DFT results

Bi2ZnSc6 in No. 189, (10-10) slab, 13.5 Å film by BEEF-vdW => work function 3.56 eV
PtHfGe in No. 62, (001) slab, 7.6 Å film by r2SCAN+rVV10 (remark: doubtful) => work function 3.77 eV